Calculated properties

| Formula | System | Theory | Remark | Solution energy (taking up bixbyite Gd2O3 and giving off fluorite CeO2) [eV per Gd] | Magnitude of the dopant-induced change in the vacuum potential step across the slab [eV] |
|---|---|---|---|---|---|
| freestanding (111) film of cubic-phase CeO₂ (fluorite, space group Fm-3m) with a thickness of 6 cation layers | 1×2 cell, bare, doped with 2 Gd for Ce and 1 O vacancy per 102 Å² cell, dopants in the middle layers | PBEsol on r2SCAN+rVV10 geometries | not checked against measurements | 0.288 | 0.10 |